compound; space group; system; functional; remark; surface formation energy [J/m2]
tetragonal MgCo3Al2 (110) surface; P4/mmm; slab thickness = 4.0 Å; DFT-LDA; doubtful: it includes the strain energy of another functional's geometry; 2.3
Ni3Te2Se4; C2/m; (010) surface, 3.7 Å film; DFT (PBEsol); -; 0.6
tetragonal PtCu2 (001) surface; I4_1/amd; slab thickness = 11.1 Å; hybrid DFT (HSE06); doubtful: it includes the strain energy of another functional's geometry; 1.7
trigonal IrPt2 (10-10) surface; P-3m1; slab thickness = 12.0 Å; DFT (PBEsol); -; 2.3